First-principles data

We ran HSE06 hybrid DFT on a nitrogen–gallium divacancy in wurtzite gallium nitride in #186 (charge -1, spin 1/2, about C1 symmetry, nucleus: Ga with 4 N at 1.93 to 1.95 Å, 1.93 Å from the atom with the most spin) (remark: the isotropic part lacks core polarization) and found that its isotropic hf interaction constant a of ⁶⁹Ga is -95.7 MHz and its ⁶⁹Ga anisotropic hyperfine parameter b (A∥ = a + 2b) is 3.37 MHz.